amorphous SiO2 with 4.1 OH per nm², tetrakis(tert-butoxo)hafnium adsorbed on a full inhibitor layer of acetic acid (bound by AcOH + OH* → C2H3O2* + H2O; 3.4 per nm²), less one molecule per cell,, 1.45 nm² cell by rev-vdW-DF2//r2SCAN+rVV10 (remark: not checked against measurements; one patch of a glass that a learned potential made; the slab has a lower form) -> molecular adsorption energy (negative if bound) -0.92 eV
a-Al₂O₃ with an OH site density of 7.2 sites/nm², trimethylgallium adsorbed on a full inhibitor layer of aniline (bound by aniline + OH* → C6H6N* + H2O; 4.5 per nm²), less one molecule per cell,, in-plane cell area 1.11 nm² by rev-vdW-DF2//r2SCAN+rVV10 (remark: not checked against measurements; one patch of a glass that a learned potential made; the slab has a lower form) -> molecular adsorption energy (negative if bound) -0.77 eV
β-Si₃N₄(0001) with Si-H and NH surface densities of 6.0 and 6.0 nm⁻², HfCl4 adsorbed, in-plane cell area 1.50 nm² by HSE06-D3(BJ)//r2SCAN+rVV10 (remark: not checked against measurements) -> molecular adsorption energy (negative if bound) -0.89 eV
Ru (0001), bare, dichlorobis(cyclopentadienyl)hafnium adsorbed on a full inhibitor layer of acetic acid (bound by AcOH → C2H3O2* + ½ H2; 7.6 per nm²), less one molecule per cell,, in-plane cell area 1.57 nm² by r2SCAN+rVV10 (remark: not checked against measurements) -> molecular adsorption energy (negative if bound) -0.49 eV
bare W(110), bis(ethylcyclopentadienyl)ruthenium adsorbed on a full inhibitor layer of pyridine (bound by pyridine → C5H4N* + ½ H2; 4.7 per nm²), less one molecule per cell,, 1.48 nm² cell by r2SCAN+rVV10 (remark: not checked against measurements) -> molecular adsorption energy (negative if bound) -1.30 eV
Mo (110), bare, tricarbonyl(cycloheptatriene)molybdenum adsorbed on a full inhibitor layer of pyridine (bound by pyridine → C5H4N* + ½ H2; 4.6 per nm²), in-plane cell area 1.54 nm² by rev-vdW-DF2//r2SCAN+rVV10 (remark: not checked against measurements) -> molecular adsorption energy (negative if bound) -0.54 eV